Simulation summary

Q: What does PBEsol against the same mixture give for LiH2AsO4 [Fdd2] (compare: mixture)?
A: The PBEsol decomposition energy ΔE_decomp (compound minus competing-phase mixture) is 43 meV per atom.

Task: estimate the r2SCAN+rVV10 result for laurionite-type Ba(OH)I.
Answer: atomic volume 24.6 A^3/atom

Q: What does a learned potential, quasi-harmonic to first order, on a structure that the potential relaxed and DFT didn't give for LuPdBC [P4/nmm]?
A: The direction-averaged linear CTE at 300 K (MLIP) is 8.6 ppm/°C, the average linear CTE (300–1000 K, MLIP) is 9.6 ppm/°C, the average Grüneisen parameter at 300 K from a machine-learning potential is 1.70, the thermal pressure coefficient at 300 K from a machine-learning potential is 4.34 MPa/K, the a-axis CTE at 300 K (MLIP) is 10.6 ppm/°C and the linear thermal expansion coefficient along the b axis at 300 K from a machine-learned potential is 10.6 ppm/°C.

Q: What does r2SCAN+rVV10 give for Li2CeCl6 [P-31m]?
A: The enthalpy of formation is -2.20 eV/atom.